Q: What does r2SCAN+rVV10 give for the reaction Mo(CO)6 → Mo(CO)5* + CO on amorphous SiO2 with 4.1 OH per nm² (1.45 nm² cell) (remark: one patch of a glass that a learned potential made; the slab has a lower form)?
A: The Bader charge of the reacting O atom at the transition state is -1.49 e, the Bader charge of the reacting Mo atom at the transition state is 1.46 e and the Bader charge of the reacting C atom at the transition state is 1.17 e.